Computed values

Crystal; Space group; Case; Functional; Remark; Result; observed
Co1 Ge2 Ni1; Pmc2₁, No. 26; +2% equibiaxial strain in (100); CHGNet 0.3.0 (machine-learned potential); -; "energy relative to the unstrained structure 2.289 meV per atom; mean in-plane stress (negative in compression) 1.300 GPa"; -
Cd2 Ge1 Li1; F4̄3m, No. 216; under 1.5 GPa pressure; DFT (r2SCAN); -; "unit-cell edge length a 6.721 Å; crystallographic density Dx 6.659 g/cc; mean NN distance 2.910 Å; minimum first-shell coordination distance d_min of Li 2.910 Å; longest Li bond length in the first coordination shell 2.910 Å; relative change in volume ΔV/V0 -2.669 %"; -
Ga2 O7 P1 Sc1; Cm, No. 8; uniaxial strain ∥ [010]: -1.5%; PET-OMat-S (machine-learned potential); -; "energy relative to the unstrained structure 0.988 meV per atom; σ (uniaxial, tension positive) -1.701 GPa"; -
3C-SiC; F-43m; -; HSE06@PBE; -; theoretical minimum direct energy gap 5.766 eV; smallest direct gap 6.0 eV (3C, 298 K)
Nb2 Ta1; Fmmm, No. 69; -0.8% equibiaxial strain in (001); revPBE; -; "N(E) within ~0.2 eV of EF 1.451 states/eV per atom; average electron speed at the Fermi level 4.622 10⁵ m/s"; -
Co1 Ru1 Sn2; P2₁, No. 4; +1% equibiaxial strain in (010), other strain components zero; DFT (PBE); doubtful; "N(E) within ~0.2 eV of EF 0.504 states/eV per atom; degree of spin polarisation around EF -47.63 %"; -
CdPb3O4; -; sheet, +1.6% biaxial strain in its plane; rev-vdW-DF2; -; "mean NN distance 2.318 Å; vertical height h between the lowest and highest atoms 6.341 Å; minimum first-shell coordination distance d_min of O 2.212 Å; longest O bond length in the first coordination shell 2.384 Å"; -
ordered MoS₁.₅Te₀.₅; P3m1, No. 156; -; rev-vdW-DF2; -; E_f -0.8 eV/atom; -
ordered Sn₀.₅Ge₀.₂₅Si₀.₂₅; P3m1, No. 156; -; DFT (PBEsol); -; "unit-cell edge length a 4.253 Å; unit cell dimension c 14.11 Å; crystallographic density Dx 5.082 g/cc; mean NN distance 2.564 Å"; -
LiSbSe2; R-3m; -; DFT (PBEsol); -; "unit-cell edge length a 4.006 Å; unit cell dimension c 19.32 Å; crystallographic density Dx 5.318 g/cc; mean NN distance 2.797 Å"; -
Ga1 In1 O3; R3c, No. 161; -; DFT (r2SCAN); -; min. optical phonon freq. at Γ (imag. as negative) 139.1 cm^-1; -
O2 Ru1; -; nanosheet; DFT-LDA; -; E_vac − EF 6.4 eV; -